{"formula": "monoclinic WSrN3", "sg": "P21/c, No. 14", "xc": "DD-r2SCANH with spin-orbit coupling", "energy by which the lowest direct gap exceeds the band gap with the DD-r2SCANH functional [eV]": 0.29}
{"formula": "GaAlTe3", "sg": "Cc", "xc": "DFT (r2SCAN)", "enthalpy of formation [eV atom⁻¹]": -0.48}
{"formula": "NbGeAs", "sg": "P4/nmm", "xc": "DFT (r2SCAN)", "volume per atom [Å³/atom]": 17.0}
{"formula": "orthorhombic Dy2BC", "sg": "Cmcm, No. 63", "xc": "DFT (r2SCAN)", "volume per atom [Å³/atom]": 16.8}